| formula | symmetry | theory | density of states within about 0.2 eV of the Fermi level [states/eV per atom] |
|---|---|---|---|
| HfTa₂SiC₄ | P3m1, #156 | AM05 | 0.201 |